## ordered FeSi<sub>0.25</sub>Ge<sub>0.75</sub> [Im-3m, no. 229]
hybrid DFT (HSE06) results
remark: doubtful: it includes the strain energy of another functional's geometry
ΔE<sub>mix</sub> vs. Pm-3m FeSi and Pm-3m FeGe: 34.11 meV/atom